Crystal  Space group  Case  Functional  Density of states within about 0.2 eV of the Fermi energy [states/eV per atom]
Nb2TiTa2C5  R3m  at 4 GPa  TASK  0.275